When a S monovacancy in 2H-WS2 is calculated with r2SCAN+rVV10 with HSE06 band edges, the unpaired electrons (charge 0) is 0.00 and the unpaired electrons (charge -1) is 1.
When a native P interstitial in Na3BP2 (P2_1/c, monoclinic) is calculated with r2SCAN with HSE06 band edges, the unpaired electrons (charge +1) is 0.00, the unpaired electrons (charge 0) is 1 and the unpaired electrons (charge -1) is 0.00.
When a vanadium monovacancy in AlVO4 (C2/m, monoclinic) is calculated with r2SCAN with HSE06 band edges, the unpaired electrons (charge +1) is 0.00, the unpaired electrons (charge 0) is 1, the unpaired electrons (charge -1) is 2, the unpaired electrons (charge -2) is 1, the unpaired electrons (charge -3) is 0.00 and the unpaired electrons (charge -4) is 1.
We ran r2SCAN with HSE06 band edges on substitutional O on the P site in BeZnSi2P4 (I-4, tetragonal) and found that its unpaired electrons (charge +1) is 0.00, its unpaired electrons (charge 0) is 1 and its unpaired electrons (charge -1) is 0.00.